Computed values

| formula | symmetry | case | theory | remark | result | experiment |
|---|---|---|---|---|---|---|
| ZnPd₂Pt₅ | #12 | neutral vacancy on the Pt sublattice (next to 4 Pd, 6 Pt and 2 Zn), 32-atom cell, μ_i = μ_i(pure element) | HSE06 | doubtful: it includes the strain energy of another functional's geometry | defect formation enthalpy ΔH_f 1.67 eV | - |
| AlZn₃Ca₂ | #194 | - | HSE06 | - | heat of formation -0.29 eV/atom | - |
| Rb₂AsOF₅ | #107 | neutral vacancy on the Rb sublattice, 36 atoms per supercell | PBEsol | - | net spin magnetization integrated over the cell 1 μ_B; maximum atom-resolved spin moment 0.221 μ_B | - |
| HfSn3O8 | P2 | - | r²SCAN | - | theoretical widest DOS gap near the Fermi level E_F 3.030 eV; theoretical occupied-unoccupied gap 3.030 eV | - |
| hexagonal Mn₃Ge | #194 | - | LDA | - | theoretical bandgap 0.00 eV | Mn3Ge (phase not stated): band gap 0 eV (a metal, no gap) |
| AlCo₂Ir | #123 | (110) face, 3.7 Å slab | r²SCAN | - | work function 4.58 eV | - |
| Sb2As2Te3 | Pm | - | MS0 | doubtful: it includes the strain energy of another functional's geometry | heat of formation -0.01 eV/atom | - |
| Rh2In9 | P21/c | (001) surface, 14.5 Å film | HSE06 | - | theoretical bandgap 0.00 eV | - |
| In₂PdSc | #12 | - | PBEsol | doubtful: it relaxed to a cell whose proportions differ from the given one's by over 8% | heat of formation -0.59 eV/atom | - |
| MgYPt2 | P4/mmm | (110) surface, 9.8 Å film | HSE12+SOC | - | work function 3.72 eV | - |
| Rh5AgIn4 | P4/mmm | - | HSE12s | - | DOS within ~0.2 eV of E_F 0.253 states/eV per atom | - |
| BaCuAs | I41md | (100) surface, 6.6 Å film | PBEsol | - | surface energy γ 0.94 J m⁻² | - |
| CoAgF₄ | #65 | (010) face, 3.6 Å slab | r2SCAN+rVV10 | not the ground state | maximum atom-resolved spin moment 3.166 μ_B | - |
| Al₂Ga₃N₂P₃ | #8 | neutral vacancy on the Ga sublattice (site 1 of 3), 30-atom cell, μ_i = μ_i(pure element) | r2SCAN+rVV10 | - | defect formation enthalpy ΔH_f 3.81 eV | - |
| PtSrTeO₆ | #149 | (112̄0) face, 10.5 Å slab | PBEsol | - | theoretical bandgap 0.65 eV | - |
| Ti₂HfN | #65 | - | MACE-MPA-0 (machine-learned potential) | without LO-TO splitting | top zone-centre optical mode 462 cm^-1 | - |
| Y2ScInN4 | Pmm2 | (100) surface, 11.9 Å film | vdW-DF3-opt2 | - | ionization energy 3.88 eV | - |
| Sn₂InPd₂RhY₃ | #38 | (010) face, 19.9 Å slab | r²SCAN | - | work function 3.38 eV | - |
| BiSn₂In₉ | #123 | - | HSE06 | - | DOS within ~0.4 eV of E_F 0.445 states/eV per atom | - |
| GaPdRh | #107 | neutral Rh-on-Ga antisite defect, 27-atom cell, μ_i = μ_i(pure element) | r2SCAN+SOC | - | defect formation enthalpy ΔH_f 2.19 eV | - |
| W₄C₃ | #166 | (112̄0) face, 4.5 Å slab | r²SCAN | - | work function 4.54 eV | - |
| Ag₂Sr₂Ge | #15 | (010) face, 11.9 Å slab | r²SCAN | - | surface energy γ 0.74 J m⁻² | - |
| GaHf₆Sb₂ | #189 | - | MACE-MPA-0 (machine-learned potential) | - | compression modulus 122 GPa | - |
| cubic Al₃Pu | - | - | PBEsol | - | lattice parameter along the a axis 4.206 Å | a = 4.262 Å (Cu3Au type) |